Ba6PdTi2O11 (Immm) was studied in r2SCAN meta-GGA, where its atomic volume equals 16 Å³ per atom.
Within r2SCAN meta-GGA, ordered Ta0.5Nb0.5N (P3m1, no. 156) is found to have an atomic volume of 11 Å³ per atom.